Simulation summary

compound & symmetry & system & method & theoretical band gap [eV] \\
\hline
Ag4Nb & I4/m & (001) biaxial strain, ε = -3% & r2SCAN meta-GGA & 0.0 \\